DFT results

crystal; symmetry; system; expt.; theory; remark; surface energy γ [J/m2]
Zr; Fm-3m, #225; (001) face, 4.5 Å film; Zr (α (hcp), P63/mmc): mean surface energy = 1.9 J/m²; EAM (force field); -; 1.38
ordered Sc0.5Ga0.5N; P3m1, #156; (11-20) face, 5.1 Å film; -; DFT (PBE); -; 1.44
AlNbO4; P2_1, #4; (100) face, 4.9 Å film; -; DFT (PBEsol); -; 1.07
CsICl2; R-3m, #166; (11-20) face, 15.0 Å film; -; PET-MAD-S 1.6 (machine-learned potential); -; 0.08
MoGe2; Pnma, #62; (100) face, 12.6 Å film; -; DFT (PBEsol); -; 2.05
MnP-type FeP; -; (100) face, 5.1 Å film; -; PET-OMat-S (machine-learned potential); not the ground state; 2.28
Ru3Ag; P4/mmm, #123; (110) face, 3.8 Å film; -; DFT (PBEsol); -; 2.58
AlInGa4As6; Cm; (010) surface, 18.2 Å film; -; DFT (LDA); doubtful: it includes the strain energy of another functional's geometry; 0.78
Pt3Hg; Pm-3m, #221; (111) face, 6.9 Å film; -; optB88-vdW; doubtful: it includes the strain energy of another functional's geometry; 1.21
MnP-type PtGe; -; (001) face, 9.2 Å film; -; DFT (PBE); -; 1.08
wurtzite ZnS; P63mc; (10-10) surface, 13.0 Å film; -; DFT (PBE); doubtful: it includes the strain energy of another functional's geometry; 0.36
TaNbWC3; I4mm, #107; (110) face, 4.4 Å film; -; MS2; doubtful: it includes the strain energy of another functional's geometry; 1.63
Rh2SiGe; Pmc21; (010) surface, 12.9 Å film; -; DFT (r2SCAN); -; 2.27
NaCl-type LuS; -; (110) face, 7.5 Å film; -; WC; -; 1.30
FePtNi; P3m1, #156; (11-20) face, 5.3 Å film; -; DFT (PBE); -; 1.95
face-centered cubic Mg; -; (311) face, 9.5 Å film; Mg (P63/mmc): mean surface energy = 0.79 J/m²; EAM (force field); -; 0.45
HgTeWO6; P-42_1m, #113; (100) face, 8.0 Å film; -; DFT (PBE); -; 0.35
AgCu6; C2/m; (001) surface, 5.7 Å film; -; DFT (LDA); doubtful: it includes the strain energy of another functional's geometry; 2.60
WC-type NbN; -; (11-20) face, 7.3 Å film; -; PET-OMat-S (machine-learned potential); -; 2.75
Ru; Fm-3m, #225; (001) face, 15.2 Å film; -; EAM (force field); -; 2.87
CoCu; P2/m, #10; (001) face, 18.2 Å film; -; DFT (PBE); doubtful: it includes the strain energy of another functional's geometry; 1.64
corundum-type In2O3; R-3c, #167; (0001) face, 9.7 Å film; -; r2SCAN+D4; -; 1.51
AgCuIn4; Cmme, #67; (110) face, 9.4 Å film; -; optB88-vdW; doubtful: it includes the strain energy of another functional's geometry; 0.57
ordered In0.5Al0.5P0.5As0.5; R3m, #160; (11-20) face, 8.2 Å film; -; DFT (PBEsol); doubtful: it includes the strain energy of another functional's geometry; 0.64
wurtzite BP; P63mc; (10-10) surface, 11.0 Å film; -; PET-OMAD-S (machine-learned potential); -; 1.74
ordered ZnSe0.5Te0.5; R3m, #160; (11-20) face, 8.4 Å film; -; Stillinger-Weber (force field); -; 0.78
ordered TiSe0.5S0.5; Imm2, #44; (100) face, 5.0 Å film; -; DFT (PBE); -; 1.17
TiNbSi4; F222; (110) surface, 4.1 Å film; -; DFT (PBE); -; 1.94
Ga6PAs5; Cm; (010) surface, 18.2 Å film; -; DFT (LDA); doubtful: it includes the strain energy of another functional's geometry; 0.82
CaFe2PAs; I4mm, #107; (100) face, 5.7 Å film; -; MACE-MPA-0 (machine-learned potential); -; 1.57
beta-Sn3N4; P6_3/m, #176; (0001) face, 8.7 Å film; -; DFT (PBE); -; 1.52
WPdSi; Pnma, #62; (001) face, 14.9 Å film; -; DFT (PBE); -; 1.71